Q: What does DFT (PBEsol) give for a (110) slab of monoclinic In2Sn (C2/m) (slab thickness = 8.4 Å)?
A: The vacuum work function is 4.1 eV.

Task: estimate the DFT (PBEsol) result for a substitutional phosphorus impurity at the sulfur site (next to 1 Mn and 2 Ni) in a sheet of MnNiS4 (site fraction 1/24) (remark: doubtful).
Answer: vacuum work function 5.6 eV

Task: estimate the DFT (PBEsol) result for a (110) slab of orthorhombic ZrSnTe4 (Imma) (slab thickness = 8.4 Å).
Answer: vacuum work function 5.3 eV

Q: What does mBEEF give for a (001) film of SrIr4Ga2Ge4 (about 9 Å thick, orientation given in the ordered crystal's axes, with lead in place of the outermost germanium)?
A: The vacuum work function is 4.4 eV.